DFT results

Cu2Pd (C2/m), 4 GPa by PBEsol → volume 12.2 Å³ per atom